Computed values

PdSn (space group Pnma), (010) surface, 7.8 Å film by GGA-PBEsol -> mean distance to the nearest neighbour 2.645 Å, distance between the film's outermost nuclei 5.996 Å, shortest distance between two atoms 2.614 Å
orthorhombic TaNb2(001) surface (space group Fmmm, no. 69), film 14.0 angstroms in thickness by GGA-PBE -> mean distance to the nearest neighbour 2.806 Å, distance between the film's outermost nuclei 11.49 Å, shortest distance between two atoms 2.781 Å
tetragonal Sr2ZrTiO6(100) surface (space group I4/m, no. 87), film 5.6 angstroms in thickness by DFT-LDA -> mean distance to the nearest neighbour 1.986 Å, distance between the film's outermost nuclei 4.730 Å, shortest distance between two atoms 1.751 Å
tetragonal Sr2HfTiO6(100) surface (space group I4/m, no. 87), film 5.6 angstroms in thickness by GGA-PBEsol -> mean distance to the nearest neighbour 2.005 Å, distance between the film's outermost nuclei 4.746 Å, shortest distance between two atoms 1.765 Å
face-centered cubic Au(001) surface, film 8.2 angstroms in thickness by GGA-PBEsol -> mean distance to the nearest neighbour 2.860 Å, distance between the film's outermost nuclei 6.044 Å, shortest distance between two atoms 2.860 Å
rhombohedral BiSbSeTe2 (space group R3m, no. 160), 2D form, thickness of 2 layers by PBE+D3(BJ) -> mean distance to the nearest neighbour 2.980 Å, height between the outermost atoms 17.20 Å, mean spacing of the layers 9.852 Å
IrMoO5 (space group Amm2), (010) surface, 7.9 Å film by GGA-PBE -> mean distance to the nearest neighbour 1.874 Å, distance between the film's outermost nuclei 7.519 Å, shortest distance between two atoms 1.774 Å
berndtite (SnS2) (space group P-3m1, no. 164), 2D form, thickness of 2 layers by PBE+D3(BJ) -> mean distance to the nearest neighbour 2.584 Å, height between the outermost atoms 8.786 Å, mean spacing of the layers 5.822 Å